Computed values

PET-OMAD-S+D3(BJ) (machine-learned potential) predicts that the (010) surface of rubidium palladium selenide (Rb2Pd3Se4) (Fddd) (t_film = 8.3 Å) has a surface energy γ of 1.08 J/m^2. PET-OMat-S (machine-learned potential) predicts that the (100) surface of titanium nickel silicide (TiNiSi2) (Pmn21) (t_film = 9.5 Å) has a surface energy γ of 1.39 J/m^2. vdW-DF2 gives the (001) surface of B20 OsSi (t_film = 7.2 Å) (remark: doubtful: it includes the strain energy of another functional's geometry) a surface energy γ of 1.98 J/m^2. PBEsol predicts that the (100) surface of ScInN2 (C2/m) (6.9 Å film) has a surface energy γ of 1.03 J/m^2. PBE predicts that the (0001) surface of hexagonal GeO2 (t_film = 11.4 Å) (remark: doubtful: it includes the strain energy of another functional's geometry) has a surface energy γ of 0.63 J/m^2. Stillinger-Weber (force field) gives the (100) surface of Se3 Te2 Zn5 (Imm2) (t_film = 8.2 Å) a surface energy γ of 0.82 J/m^2. MACE-MPA-0 (machine-learned potential) gives the (100) surface of indium copper oxide (InCu3O2) (P2) (t_film = 9.1 Å) a surface energy γ of 0.42 J/m^2. PBE gives the (010) surface of Fe3Co (Cmmm) (4.0 Å film) a surface energy γ of 2.33 J/m^2. r²SCAN+D4 gives the (11-20) surface of Br1 I2 Na3 (P-6m2) (t_film = 6.5 Å) (remark: doubtful: it includes the strain energy of another functional's geometry) a surface energy γ of 0.27 J/m^2. PBE gives the (010) surface of ScGa2Al3N6 (C2/m) (13.4 Å film) a surface energy γ of 2.56 J/m^2. PBE predicts that the (100) surface of Ge1 Pd1 Pt1 Si1 (Pmn21) (t_film = 5.4 Å) has a surface energy γ of 1.17 J/m^2. PW91 predicts that the (110) surface of α-Fe (t_film = 10.0 Å) has a surface energy γ of 2.48 J/m^2. Experiment gives Fe (Im-3m) a mean surface energy of 1.95 J/m². PBE gives the (100) surface of AgAl3 intermetallic (C2/m) (t_film = 14.3 Å) a surface energy γ of 0.67 J/m^2. r2SCAN gives the (0001) surface of quartz (SiO2) (P3121) (t_film = 9.2 Å) (remark: doubtful: it includes the strain energy of another functional's geometry) a surface energy γ of 2.50 J/m^2. Experiment gives SiO2 (quartz, P3121) a mean surface energy of 0.78 J/m² (powder). PBEsol gives the (100) surface of zirconium selenide (ZrSe2) (P21/c) (t_film = 19.2 Å) a surface energy γ of 0.51 J/m^2. PBE+D3(BJ) predicts that the (11-20) surface of Mg1 S1 Se1 Zn1 (R3m) (t_film = 4.0 Å) (remark: doubtful: it includes the strain energy of another functional's geometry) has a surface energy γ of 0.60 J/m^2.